According to HSE06+D3, Dy3AlS6 [Cmc2_1] has a volumetric mass density of 5.42 g/cm^3 and an energy above the convex hull of competing phases of 24 meV atom⁻¹.

According to r²SCAN, TaZn3 [Pm-3m] has a net spin moment of 0.00 μB/atom.